hexagonal Ca2Mg2(CN2)N2 (space group #194)
functional: HSE06
electronic permittivity: 4.10
lowest optical vibration at Γ: 26 cm⁻¹
highest vibration at Γ, with the longitudinal shift: 2285 cm⁻¹

orthorhombic Ge4Se (space group #71), (100)-oriented surface
functional: r²SCAN
surface energy: 0.48 J/m2